Computed values

Cs<sub>2</sub>W<sub>2</sub>O<sub>7</sub> (Cmce, #64) / r2SCAN+U+rVV10 / calculated direct band gap: 4.50 eV
Sr<sub>2</sub>SnO<sub>4</sub> (Pbam, #55), (001)-oriented surface / r2SCAN meta-GGA / γ<sub>surf</sub>: 0.99 J/m2
Ti<sub>2</sub>TaMnCo<sub>4</sub> (P4/mmm, #123), (113)-oriented surface / r2SCAN meta-GGA / γ<sub>surf</sub>: 2.61 J/m2
NaDyTe<sub>2</sub> (R-3m, #166) / r2SCAN+rVV10 / bulk modulus B<sub>0</sub>: 35 GPa
Lu<sub>2</sub>Ni<sub>2</sub>In (Cmmm, #65) / r2SCAN meta-GGA / volume per atom: 19.0 Å3/atom
Ni<sub>4</sub>Ta<sub>7</sub>VO<sub>24</sub> (P1, #1) / r2SCAN+U / volume per atom: 11.2 Å3/atom
Pd<sub>2</sub>Cu<sub>10</sub>AgAu<sub>11</sub> (P-4m2, #115) / r2SCAN meta-GGA / shear modulus G: 38 GPa / E-modulus: 106 GPa
MgPo (F-43m, #216) / r2SCAN+rVV10 / volume per atom: 36.4 Å3/atom
Zr<sub>5</sub>N<sub>6</sub> (C2/m, #12) / r2SCAN meta-GGA / E<sub>form</sub>: -1.84 eV/atom
K2Ti3Sb2Te2 (P-3m1) / r2SCAN+rVV10 (remark: the magnetic order is undecided) / net magnetization: 0.13 μB/atom
Ag<sub>2</sub>GaBO<sub>4</sub> (Pc, #7) / r2SCAN meta-GGA / net magnetization: 0.00 μB/atom
CeMnGe (P4/nmm, #129), (001)-oriented surface, slab: large / r2SCAN meta-GGA / r²SCAN adsorption energy of H: -0.42 eV / r²SCAN adsorption energy of N: -0.78 eV / hydrogen adsorption energy minus nitrogen adsorption energy with the r2SCAN meta-GGA functional: 0.36 eV
CuSn<sub>2</sub>Sb<sub>3</sub> (Cc, #9) / r2SCAN+rVV10 / calculated band gap: 0.00 eV
VBO4 (I-4) / HSE06 hybrid DFT / net magnetization: 0.00 μB/atom
GdCu<sub>18</sub>In<sub>9</sub>Ga<sub>8</sub>O<sub>36</sub> (P3m1, #156) / r2SCAN meta-GGA (remark: the magnetic order is undecided) / site magnetic moment (max.): 6.84 μB
Rb(As<sub>4</sub>O<sub>6</sub>)(BF<sub>4</sub>) (F-43m, #216) / r2SCAN meta-GGA / net magnetization: 0.00 μB/atom
KNaNb<sub>2</sub>Te<sub>4</sub> (P-3m1, #164) / the study of doping limits (r2SCAN+rVV10, against HSE06's band edges) / n-type doping limit below the CBM: 1.66 eV / p-type pinning level E<sub>pin</sub> − E<sub>VBM</sub>: -1.96 eV
ScSbO<sub>3</sub> (P-31c, #163) / r2SCAN meta-GGA / crystal density: 4.18 g/cm^3 / signed distance to the hull of all other phases (positive above): 32 meV atom⁻¹ / cohesive energy (E<sub>coh</sub>): 5.62 eV/atom
BaAg7FeV7F48 (C2/m) / HSE06 hybrid DFT / calculated band gap: 1.07 eV
Hf<sub>3</sub>TiPo<sub>2</sub> (P4mm, #99) / r2SCAN+D4 / shear modulus G: 29 GPa / E-modulus: 72 GPa
Ir10BeZn9 (Cm), (20-3) surface, slab: large / RPBE / DFT (RPBE) adsorption energy for Cl*: -1.53 eV
MgTi6C3O6 (P-31m), (0001) surface / r2SCAN meta-GGA / work function φ: 2.44 eV
Ir<sub>2</sub>PbSn<sub>3</sub>Ge<sub>2</sub> (P2<sub>1</sub>, #4) / r2SCAN meta-GGA / volume per atom: 21.6 Å3/atom
NiCoCrNbO<sub>6</sub> (R-3, #148) / r2SCAN+rVV10 / bulk modulus B<sub>0</sub>: 201 GPa
Ba<sub>2</sub>GeSi<sub>3</sub> (Pnma, #62) / the study of doping limits (r2SCAN, against HSE06's band edges) / n-type doping limit below the CBM: -0.52 eV
BaBi<sub>2</sub>S<sub>4</sub> (Pnma, #62), substitutional Pb on the Bi site (Pb<sub>Bi</sub>) / the study of a defect (r2SCAN, against HSE06's band edges) / defect formation energy (DFE) with E<sub>F</sub> at the center of the band gap, under defect-favoring growth conditions: 0.10 eV
MoSn<sub>16</sub>Ge<sub>15</sub>Si<sub>31</sub>As (P1, #1), (010)-oriented surface / r2SCAN meta-GGA (remark: may be polar) / γ<sub>surf</sub>: 1.03 J/m2
Hf<sub>2</sub>NbMo<sub>2</sub>C<sub>4</sub>H (C2/m, #12) / DFT (PBEsol) / volume per atom: 10.9 Å3/atom
MgIr<sub>2</sub>Sn<sub>2</sub> (P-3m1, #164), (11-20)-oriented surface, sites: 2 / RPA, on RPBE's structures / ΔE<sub>ads</sub> of CO at the RPA level: -1.56 eV
Ta<sub>8</sub>W<sub>7</sub>Au<sub>6</sub> (I4/mmm, #139), (001)-oriented surface / the study of adsorption in HSE06 (starting from r2SCAN's structures) (remark: on one of two sides that nearly tie) / E<sub>ads</sub>(H) from HSE06: -0.17 eV
KBaHfWO<sub>6</sub> (F-43m, #216), (110)-oriented surface / r2SCAN meta-GGA / γ<sub>surf</sub>: 1.56 J/m2
KAcTe<sub>2</sub> (Fd-3m, #227) / r2SCAN+rVV10 / volume per atom: 40.6 Å3/atom